ωB97M-V/C-PCM//B3LYP-D4 run on aqueous reaction in which HF breaks the Ge-Ge bond of the Ge model cluster Ge(GeH3)(OH)F-GeH3, 1 M etchant, 3 more waters treated explicitly, associative channel, distinct from the lowest-lying path found (remark: this method missed its lab check; ωB97M-V's barriers for Ge and SiGe are far above those from measured etch rates) finished: Gibbs energy of activation at 25 °C taken as the largest increase from the reactants or any preceding minimum = 148.6 kJ/mol